First-principles data

1. V6Si5 (space group Ibam): r2SCAN maximum magnetic moment on an individual atom 0.90 μB, magnetic polarization J 0.11 T, magnitude of the spin polarization at the Fermi level 17 %, energy of the lowest non-ferromagnetic order relative to the ferromagnetic state 10 meV per magnetic atom
2. CdAlGe3Si3AsSe (space group R3m, no. 160): r2SCAN net magnetic moment μ 0.00 Bohr magnetons per atom
3. Ta4IrSi3 (space group I4/mcm, no. 140): PBEsol V/N 15.1 Å^3/atom
4. Ti2InC MAX phase: r2SCAN mass per unit volume 6.15 g/cm^3, energy relative to competing phases -43 meV per atom, cohesive energy of the solid 5.63 eV atom⁻¹, density of states at the Fermi level 0.28 per eV per atom; vs experiment: density = 6.2 g/cm³ (theoretical density from lattice parameters)
5. PrB4 (space group P4/mbm, no. 127): isotropic Eliashberg theory in r2SCAN superconducting T_c within the isotropic approximation to Eliashberg theory 0.0 K
6. B2 CoGa: r2SCAN elastic shear modulus 93 GPa, tensile modulus 238 GPa
7. Mg18O17(O2) (space group P-3m1, no. 164): HSE06 V/N 9.3 Å^3/atom
8. Mg2HfZr2 (space group I4/mmm, no. 139): r2SCAN V/N 22.6 Å^3/atom